We ran MACE-MPA-0 (machine-learned potential) on ScBiO2Te (I4mm) and found that its bulk modulus is 79 GPa.